Simulation summary

1. Sr2HfZrO6 [P4/m]: BLYP (remark: doubtful: the cell and its end members may not have kept one structure) energy of mixing from SrZrO3 and SrHfO3 in the Pmc21 structure 0.513 meV/atom